| Formula | System | Method | Pull-back force on O at 40.7 fs [eV/Å] | Pull-back force on O at 49.42 fs [eV/Å] | Pull-back force on O at 57.36 fs [eV/Å] | Pull-back force on O at 67.59 fs [eV/Å] | Pull-back force on O at 77.73 fs [eV/Å] | Pull-back force on O at 87.86 fs [eV/Å] |
|---|---|---|---|---|---|---|---|---|
| chlorinated monoclinic HfO2(-111), with 2.3 terminal Cl and 6.9 bridging Cl per nm² | recoil ejection of O from the surface, kick along the outward normal to the O atom, which has 4 O-Hf bonds to the surface and lies 3.14 Å below the highest atom, 1.31 nm² cell at 0 K, one trajectory after a recoil of 13.65 eV | r2SCAN molecular dynamics | 0.74 | 1.36 | 0.94 | -0.44 | 0.03 | 0.15 |